Computed values

Compound, Space group, System, Method, Remark, Result
antipolar orthorhombic Pbca Hf0.5Zr0.5O2 with a barium cation fraction of 6.25% and a compensating oxygen-vacancy concentration of 3.12% of O sites, -, "clamped to the polar phase's (001) plane at -2% biaxial strain, in its own lowest orientation, one quasi-random Hf15Zr15Ba2O62 cell", r2SCAN+rVV10, not checked against measurements, energy relative to the polar orthorhombic Pca2_1 film -54.3 meV per formula unit
reaction AlH3(N(CH3)3)* → AlH3* + N(CH3)3* on Al/Co-terminated CoAl(110) precovered with 6.6 Cl per nm², -, 0.91 nm² cell, harmonic transition-state theory on RPBE//rev-vdW-DF2, "no saddle was found on the path; may be too fast, as any rise to the separated fragments isn't counted", "log10 of the reactive sticking coefficient at 300 °C, neglecting site blocking by the layer 0.0"
outward diffusion of B at the W(110) surface, -, "1.8 B atoms/nm², from its most stable site up to 2.15 Å deep to that on the surface", RPBE on rescaled rev-vdW-DF2 geometries, not checked against measurements; a lower route may have been missed, "Ea (overall, without ZPE) 1.37 eV"
monoclinic gallium oxide, -, "Mo incorporated on the Ga sublattice, on the Ga site with 6 O neighbours at a mean 2.00 Å, net spin 1 μB at charge +2 and 2 μB at charge +1", r²SCAN, -, mass-weighted displacement ΔQ between charge states +2 and +1 1.69 amu^½ Å; maximum displacement of any atom between the q = +2 and q = +1 geometries 0.11 Å
adsorbate-free Ir (111) facet, -, "N atom (bonded to 2 C and Ta, and to Ir of the surface; one of 2 alike) of intact adsorbed Ta(NtBu)(NEt2)3, coverage 0.63 per nm²", RPBE ΔSCF on r2SCAN+rVV10 geometries, "its lab check passed, but had no case like this", N 1s core-level binding energy relative to EF (calibrated against one experimental peak) 398.06 eV
"HfN film grown by thermal ALD from successive HfBr4, NH3 and H2 exposures, in that order, on Hf/N-terminated HfN(100)", -, "doses: 10 Pa for 2 s then 100 Pa for 10 s then 100 Pa for 10 s, with 5 s purges", a mean-field microkinetic model on optB88-vdW//rev-vdW-DF2 (worse than guessing on published processes), "this model missed its lab check; the model lacks some of a nitride's states, so a lack of growth may be false; no growth of HfN; that may be false, as this functional puts deposition too far uphill", net growth per cycle (GPC) of Hf at 400 °C 0.0067 atoms/nm²; net growth per cycle (GPC) of N at 400 °C 0.0086 atoms/nm²
wurtzite GaN, P63mc, "interstitial Ta, net spin 0 μB at charge +3 and 1 μB at charge +2", HSE06, the same atoms are lower as another defect, mass-weighted displacement ΔQ between charge states +3 and +2 4.15 amu^½ Å; maximum displacement of any atom between the q = +3 and q = +2 geometries 0.28 Å
amorphous InGaZnO4 with 6.9 OH per nm², -, "band of the O-H stretch of hydrogen-bonded OH bonded to Ga and In (one mode per cell) at the reacting site before the step O-SiH2(NHtBu)* + H2O → O-SiH2(OH)* + tBuNH2 (earlier: SiH2(NHtBu)2 binds at O-H and loses NHtBu as tBuNH2), 1.2 nm² cell", GGA-PBEsol, "not checked against measurements; one small patch, and a learned potential made the glass", IR intensity per cell from the dynamic dipole normal to the surface 380 km/mol
amorphous In-Ga oxide (In:Ga = 2:1), -, "Ga atom (bonded to 4 O; 2.86 Å from the defect) at interstitial H (charge +1; as a hydroxyl; nearest metals Ga at 2.4 Å, In at 2.6 Å, Ga at 2.9 Å, In at 2.9 Å and In at 3.1 Å)", LAK on r2SCAN geometries, such values missed their lab check; a learned potential made the glass, ⁷¹Ga quadrupole coupling C_Q (eQV_zz/h) 13.5 MHz
one substitutional Ag at a first-layer Si site on Si/Ti-terminated TiSi2(131) (C54 structure), -, axes a < b < c, BEEF-vdW on rescaled rev-vdW-DF2 geometries, the same calculation in rev-vdW-DF2 missed its lab check on pure metals, energy to replace one silicon atom with silver using the elemental solids as reservoirs 0.94 eV; energy change on moving the impurity to this site from an equivalent site 4.6 Å below the surface -1.54 eV
gaseous Mn(CO), -, name: carbonylmanganese, binary-encounter-Bethe (BEB) theory on G0W0 levels//ωB97X-D3(BJ), not checked against measurements, total electron ionization cross section at 50 eV 7.25 Å²; total electron ionization cross section at 70 eV 7.41 Å²; total electron ionization cross section at 100 eV 7.16 Å²; total electron ionization cross section at 200 eV 5.86 Å²; total electron ionization cross section at 500 eV 3.65 Å²; total electron ionization cross section at 1000 eV 2.29 Å²
α-cristobalite SiO2(101) at a single-silanol coverage of 4.9 groups/nm², -, "etch step (*CH2)(*O)2SiF + CH3F(g) → (*CH2)(*O)SiF2 + *OCH3 (CH3F breaking the Si-O back bond; CH2 in place of one of the site's O neighbours), 1.63 nm² cell", HSE06-D3(BJ)//r2SCAN+rVV10 with a ωB97M-V cluster correction, r2SCAN+rVV10 missed its lab check on barriers; a lower path may exist, reaction barrier measured from the adsorbed initial state 3.50 eV; transition-state energy relative to the separated reactants 3.11 eV; activation energy of the reverse reaction 2.23 eV